Simulation summary

## V2MoRh3 (P4/mmm)
DFT (r2SCAN) results
vanadium 3d occupation number per atom: 3.8
occupied V 3d band centre relative to EF: -1.94 eV
molybdenum 4d occupation number per atom: 5.2
occupied Mo 4d band centre relative to EF: -2.79 eV
rhodium 4d occupation number per atom: 8.2
occupied Rh 4d band centre relative to EF: -3.24 eV

## MgNiRhSn (F-43m)
DFT (r2SCAN) results
Im ε_inter at ħω = 0.5 eV: 22
Im ε_inter at ħω = 0.75 eV: 9.8
Im ε_inter at ħω = 1 eV: 9.4
Im ε_inter at ħω = 1.25 eV: 9.6
Im ε_inter at ħω = 1.5 eV: 10
Im ε_inter at ħω = 2 eV: 11

## Tl2SbCl3F2 (P-1)
r2SCAN+rVV10 results
average Bader charge of Tl: 0.80 e
average Bader charge of Sb: 1.94 e
average Bader charge of Cl: -0.68 e
average Bader charge of F: -0.76 e

## K3PbS3 (C2/m)
r2SCAN+rVV10 results
potassium 3p occupation number per atom: 6.0
occupied K 3p band center relative to the valence band maximum: -13.61 eV
lead 6s occupation number per atom: 1.4
occupied Pb 6s band center relative to the valence band maximum: -8.62 eV
lead 6p occupation number per atom: 2.1
sulfur 3p occupation number per atom: 5.0

## Na3PaSn2Te6 (C2/m)
r2SCAN+rVV10 results
mean atomic volume: 31.9 A^3/atom

## Ba8In8O19 (Cm)
r2SCAN shifted to the HSE06 gap results
calculated onset energy in excess of the band gap Eg: 0.29 eV
direct absorption onset at α = 10 μm⁻¹: 3.53 eV
coefficient of direct absorption for 589 nm light: 0.00 per μm
photovoltaic efficiency limit of a 0.5 μm film from direct optical transitions: 6.3 %

## BaGaSi (P-6m2)
DFT (r2SCAN) results
bulk resistivity times mean free path along the axis where the product is largest: 51.9 ×10⁻¹⁶ Ω m²

## Na3GeTe3 (P2_1/c)
r2SCAN+rVV10 results
conduction-band effective mass along b: 0.43 m₀
conduction-band effective mass along the bc-plane normal: 0.47 m₀
effective electron mass in the c direction: 1.5 m₀

## Cs3LiSc2Cl9 (P-3m1)
hybrid DFT (HSE06) results
calculated E_gap: 0.00 eV

## BaPt2Sn2 (C2/m)
DFT (r2SCAN) results
plasma energy: 3.94 eV
rms Fermi velocity ⟨v_F²⟩^(1/2): 6.71 ×10⁵ m/s
ρ0λ product: 23.2 ×10⁻¹⁶ Ω m²
smallest principal plasma frequency: 3.79 eV
largest principal value of ωp: 4.07 eV
figure of merit ρλ along the optimal transport axis: 22.2 ×10⁻¹⁶ Ω m²

## C22H24N4O10 (P-1)
r2SCAN+rVV10 shifted to the HSE06 gap results
long-wavelength limit of the optical refractive index n∞: 1.76
electronic dielectric constant: 3.09
index of refraction n for 589 nm light: 1.82
optical anisotropy Δn in the long-wavelength limit: 0.483
birefringence at 589 nm: 0.585
Abbe's number: 13

## Ag4InGa2 (P1)
DFT (r2SCAN) results
density of states at the Fermi energy: 0.27 per eV per atom

## CaPtP (I4_1md)
DFT (r2SCAN) results
Im ε_inter at ħω = 0.5 eV: 54
Im ε_inter at ħω = 0.75 eV: 30
Im ε_inter at ħω = 1 eV: 17
Im ε_inter at ħω = 1.25 eV: 21
Im ε_inter at ħω = 1.5 eV: 20
Im ε_inter at ħω = 2 eV: 11

## CsHgF5 (Imma)
DFT (r2SCAN) results
magnetic moment at the Hg site: 0.05 Bohr magnetons

## Sr4Bi11 (P-1)
r2SCAN+rVV10 results
Sr 4d PDOS at EF (states/eV/Sr atom): 0.28
Bi 6s PDOS at EF (states/eV/Bi atom): 0.032
Bi 6p PDOS at EF (states/eV/Bi atom): 0.47

## Ba3PdAs2 (Pnma)
r2SCAN+rVV10 shifted to the HSE06 gap results
calculated onset energy in excess of the band gap Eg: 0.11 eV
direct absorption onset at α = 10 μm⁻¹: 1.69 eV
coefficient of direct absorption for 589 nm light: 19 per μm
photovoltaic efficiency limit of a 0.5 μm film from direct optical transitions: 23.7 %

## La6SiSe3S2 (C2/m)
hybrid DFT (HSE06) results
calculated E_gap: 0.00 eV

## EuBiO2F (P2_1/m)
DFT (r2SCAN) results
absolute value of the spin moment μS at the Eu site (SOC included): 6.41 Bohr magnetons
net spin magnetic moment including spin–orbit interaction: 6.62 μB per formula unit

## LiRuAs (P4/nmm)
DFT (r2SCAN) results
formation energy from the elements: -0.59 eV per atom

## AgPd(CO3)2 (P-1)
DFT (r2SCAN) results
net spin moment: 0.00 μB/atom

## Rb2BeF4 (Pnma)
hybrid DFT (HSE06) results
calculated E_gap: 9.18 eV

## Ti2Pt2GaBi (I-42d)
DFT (r2SCAN) results
B0: 139 GPa

## Ba4In2Te2S5 (P4/mbm)
r2SCAN+rVV10 shifted to the HSE06 gap results
refractive index perpendicular to the c axis at 589 nm: 2.55
nc(589 nm): 2.66

## Sr2Bi2O5 (P2_1/c)
DFT (r2SCAN) results
CBM effective mass: 0.96 m₀